According to HSE, the point defect Ru_Fe (site 2 of 2) in 6H-BaFeO3 (1/6 substitution) has a density of states within about 0.4 eV of the Fermi level of 0.135 states/eV per atom, a spin polarisation near the Fermi level of 74.19 %, a net spin moment of the cell of 24 μB and a largest spin moment on one atom of 4.111 μB.
According to LDA+SOC, the (110) SeTeY2 surface (P4mm) (5.8 Å thick layer) has a density of states within about 0.2 eV of the Fermi level of 0.490 states/eV per atom.
At the GGA-PBEsol level, the (010) surface of SiS2 (Pna21) (11.6 Å film) shows a surface energy of 0.67 J/m².
According to HSE12s, the (100) Al2InNP2 surface (Imm2) (7.5 Å thick layer) has an ionization energy of 6.09 eV.
At the r²SCAN level, a (010) film of Pd8AgZn2 (about 10 Å thick (on the ordered crystal's own axes)) shows a work function of 4.83 eV.
At the optB86b-vdW level, Hf6InN (R-3) shows a density of states within about 0.4 eV of the Fermi level of 0.811 states/eV per atom.
At the PBE0-1/3 level, BrLi6O5P (F-43m) shows a computed widest gap near the Fermi level of 8.574 eV and a computed gap between filled and empty levels of 8.574 eV.
At the DFT-LDA level, Zn substituting for Al in Ti3AlC (Pm-3m) (1 in 8) (remark: doubtful: it includes the strain energy of another functional's geometry) shows a substitution energy of 0.47 eV.
At the GGA-PBEsol level, the (100) F6FeY surface (C2/m) (10.5 Å thick layer) shows a surface energy of 0.85 J/m².
At the r²SCAN level, Rb3S2Se2Ta (Fmm2) shows a formation energy of -1.42 eV per atom.
At the r2SCAN+rVV10 level, As2Ga9In15Se10Te12 (Cm) (long dopant–dopant distance) (remark: doubtful) shows a net spin moment of the cell of 0.349 μB and a largest spin moment on one atom of 0.045 μB.
According to r2SCAN+D3(BJ)-ATM, the point defect Ti_V in F2NaO2V (P21) (1/4 substitution) has a substitution energy of 0.25 eV.